Simulation summary

According to HSE06, AlF$_6$Lu [Pn-3] has a theoretical band gap E$_g$ of 9.68 eV.